Computed values

Si(111) with an on-top H monolayer (one per top Si) in which Cl replaces H at an areal density of 5.2 nm⁻², recoil ejection of Cl from the surface, individual trajectory of chlorine recoiling perpendicularly outward from the very top of the slab, initial kinetic energy 4.949 eV, 1 Cl–Si bond to the surface, 0 K, 1.15 nm² cell by r2SCAN molecular dynamics => greatest force pulling the Cl back 2.76 eV/Å, rise of the Cl at the greatest force 0.51 Å, angle of its flight from the normal (as the Cl comes clear) 1 degrees, kinetic energy of its lateral motion (as the Cl comes clear) 0.00 eV, kinetic energy of the slab (as the Cl comes clear) 0.21 eV, largest displacement in the slab (as the Cl comes clear) 0.41 Å
Si<sub>0.5</sub>Ge<sub>0.5</sub>(100)-2×1 passivated with one chlorine atom per dimer atom, recoil ejection of Cl from the surface, T = 0 K, cell area A = 1.22 nm², E<sub>recoil</sub> = 5.278 eV, outward and ⊥ surface, Cl bound to 1 surface Si, height −0.11 Å relative to the topmost atom, single trajectory by r2SCAN molecular dynamics => greatest force pulling the Cl back 2.86 eV/Å, rise of the Cl at the greatest force 0.52 Å, angle of its flight from the normal (as the Cl comes clear) 22 degrees, kinetic energy of its lateral motion (as the Cl comes clear) 0.07 eV, kinetic energy of the slab (as the Cl comes clear) 0.45 eV, largest displacement in the slab (as the Cl comes clear) 0.53 Å
initially bare Ru(0001), then modified (added Cl: 11.9 per nm²), recoil ejection of Cl from the surface, kick along the outward normal to the Cl atom, which has 1 Cl-Ru bond to the surface and is outermost, 0.76 nm² cell at 0 K, one trajectory after a recoil of 2.976 eV by r2SCAN molecular dynamics => greatest force pulling the Cl back 1.51 eV/Å, rise of the Cl at the greatest force 0.56 Å, angle of its flight from the normal (as the Cl comes clear) 1 degrees, kinetic energy of its lateral motion (as the Cl comes clear) 0.00 eV, kinetic energy of the slab (as the Cl comes clear) 0.08 eV, largest displacement in the slab (as the Cl comes clear) 0.11 Å
initially bare monoclinic HfO2(-111), then modified (added HCl: 3.1 per nm²), recoil ejection of Cl from the surface, individual trajectory of chlorine recoiling perpendicularly outward from the very top of the slab, initial kinetic energy 6.016 eV, 1 Cl–Hf bond to the surface, 0 K, 1.31 nm² cell by r2SCAN molecular dynamics (remark: the fragment may still share charge with the slab where its flight was stopped) => greatest force pulling the Cl back 1.90 eV/Å, rise of the Cl at the greatest force 0.65 Å, angle of its flight from the normal (as the Cl comes clear) 2 degrees, kinetic energy of its lateral motion (as the Cl comes clear) 0.00 eV, kinetic energy of the slab (as the Cl comes clear) 0.19 eV, largest displacement in the slab (as the Cl comes clear) 0.41 Å
pristine Cu(110) after an uptake of 8.4 Cl atoms nm⁻², recoil ejection of Cl from the surface, 4.011 eV Cl recoil perpendicular to and away from the surface, outermost site, 2 Cl–Cu surface bonds, cell area 0.72 nm², 0 K, one run by r2SCAN molecular dynamics => greatest force pulling the Cl back 2.22 eV/Å, rise of the Cl at the greatest force 0.58 Å, angle of its flight from the normal (as the Cl comes clear) 0 degrees, kinetic energy of its lateral motion (as the Cl comes clear) 0.00 eV, kinetic energy of the slab (as the Cl comes clear) 0.14 eV, largest displacement in the slab (as the Cl comes clear) 0.25 Å